According to RPBE on rescaled rev-vdW-DF2 geometries, subsurface F_i below the stepped Rh(211) surface (4 F* per cell, areal density 5.6 nm⁻², weakest-binding one moved to its minimum-energy site in the first 2.15 Å under the surface, other F* staying adsorbed) (remark: the same calculation in rev-vdW-DF2 missed its lab check on pure metals; metastable, as a structure with a displaced host atom lies lower) has an energy difference ΔE with respect to F at the surface adsorption site of 4.30 eV.